CdK4Cl6 [No. 167] (temp. 300 K) was studied in r²SCAN+rVV10, where its intragrain lattice thermal conductivity along a for a grain size of 100 nm equals 0.55 W/(m K), its lattice thermal conductivity along the b axis within a single 100 nm grain equals 0.55 W/(m K) and its intragranular κ_lat along the c axis (grain size 100 nm) equals 0.77 W/(m K).
CeHf7O16 [P-1] (at 300 K) was studied in r2SCAN, where its intragrain lattice thermal conductivity along a for a grain size of 100 nm equals 4.1 W/(m K), its lattice thermal conductivity along the b axis within a single 100 nm grain equals 3.9 W/(m K) and its intragranular κ_lat along the c axis (grain size 100 nm) equals 3.6 W/(m K).
Within r2SCAN, hexagonal FeGe (temp. 300 K) (remark: metallic, and in good metals electrons carry most of the heat; the lattice part leaves out scattering by electrons, so may be too high) is found to have an intragrain lattice thermal conductivity along a for a grain size of 100 nm of 6.0 W/(m K), a lattice thermal conductivity along the b axis within a single 100 nm grain of 6.0 W/(m K) and an intragranular κ_lat along the c axis (grain size 100 nm) of 7.3 W/(m K).
Within r2SCAN, Cu6WSiS8 [P63mc] (at 300 K) is found to have an intragrain lattice thermal conductivity along a for a grain size of 100 nm of 2.3 W/(m K), a lattice thermal conductivity along the b axis within a single 100 nm grain of 2.3 W/(m K) and an intragranular κ_lat along the c axis (grain size 100 nm) of 2.0 W/(m K).
HfLa2O5 [No. 62] (temp. 300 K) was studied in r2SCAN, where its intragrain lattice thermal conductivity along a for a grain size of 100 nm equals 1.1 W/(m K), its lattice thermal conductivity along the b axis within a single 100 nm grain equals 2.0 W/(m K) and its intragranular κ_lat along the c axis (grain size 100 nm) equals 1.2 W/(m K).
SnZnBa2S5 [No. 36] (temp. 300 K) was studied in r²SCAN+rVV10, where its intragrain lattice thermal conductivity along a for a grain size of 100 nm equals 1.9 W/(m K), its lattice thermal conductivity along the b axis within a single 100 nm grain equals 0.61 W/(m K) and its intragranular κ_lat along the c axis (grain size 100 nm) equals 0.86 W/(m K).
ErAsTe [No. 62] (temp. 600 K) was studied in r2SCAN, where its intragrain lattice thermal conductivity along a for a grain size of 100 nm equals 1.6 W/(m K), its lattice thermal conductivity along the b axis within a single 100 nm grain equals 2.3 W/(m K) and its intragranular κ_lat along the c axis (grain size 100 nm) equals 1.2 W/(m K).
Within r2SCAN, GaCo2Nb2Sb [No. 122] (temp. 300 K) is found to have an intragrain lattice thermal conductivity along a for a grain size of 100 nm of 12 W/(m K), a lattice thermal conductivity along the b axis within a single 100 nm grain of 12 W/(m K) and an intragranular κ_lat along the c axis (grain size 100 nm) of 10 W/(m K).
Ca3SrSe4 [No. 123] (temp. 600 K) was studied in r²SCAN+rVV10, where its intragrain lattice thermal conductivity along a for a grain size of 100 nm equals 3.9 W/(m K), its lattice thermal conductivity along the b axis within a single 100 nm grain equals 3.9 W/(m K) and its intragranular κ_lat along the c axis (grain size 100 nm) equals 2.6 W/(m K).
Within r²SCAN+rVV10, Cd2P2Se6 [No. 148] (temp. 300 K) is found to have an intragrain lattice thermal conductivity along a for a grain size of 100 nm of 1.3 W/(m K), a lattice thermal conductivity along the b axis within a single 100 nm grain of 1.3 W/(m K) and an intragranular κ_lat along the c axis (grain size 100 nm) of 0.33 W/(m K).
Within r2SCAN, PtSrO3 [No. 63] (temp. 300 K) is found to have an intragrain lattice thermal conductivity along a for a grain size of 100 nm of 31 W/(m K), a lattice thermal conductivity along the b axis within a single 100 nm grain of 6.7 W/(m K) and an intragranular κ_lat along the c axis (grain size 100 nm) of 13 W/(m K).
Within r²SCAN+rVV10, Ca4Se3S [No. 13] (temp. 600 K) is found to have an intragrain lattice thermal conductivity along a for a grain size of 100 nm of 3.1 W/(m K), a lattice thermal conductivity along the b axis within a single 100 nm grain of 3.0 W/(m K) and an intragranular κ_lat along the c axis (grain size 100 nm) of 3.2 W/(m K).
Within r2SCAN, NbNaSeS [No. 186] (temp. 300 K) is found to have an intragrain lattice thermal conductivity along a for a grain size of 100 nm of 9.1 W/(m K), a lattice thermal conductivity along the b axis within a single 100 nm grain of 9.1 W/(m K) and an intragranular κ_lat along the c axis (grain size 100 nm) of 2.2 W/(m K).
BaAsSe3 [No. 14] (temp. 600 K) was studied in r²SCAN+rVV10, where its intragrain lattice thermal conductivity along a for a grain size of 100 nm equals 0.43 W/(m K), its lattice thermal conductivity along the b axis within a single 100 nm grain equals 0.41 W/(m K) and its intragranular κ_lat along the c axis (grain size 100 nm) equals 0.54 W/(m K).
Y2GeO5 [C2/c] (at 300 K) was studied in r2SCAN, where its intragrain lattice thermal conductivity along a for a grain size of 100 nm equals 2.4 W/(m K), its lattice thermal conductivity along the b axis within a single 100 nm grain equals 2.7 W/(m K) and its intragranular κ_lat along the c axis (grain size 100 nm) equals 2.3 W/(m K).
ZnMg2Te3 [No. 9] (temp. 300 K) was studied in r²SCAN+rVV10, where its intragrain lattice thermal conductivity along a for a grain size of 100 nm equals 4.0 W/(m K), its lattice thermal conductivity along the b axis within a single 100 nm grain equals 3.5 W/(m K) and its intragranular κ_lat along the c axis (grain size 100 nm) equals 4.1 W/(m K).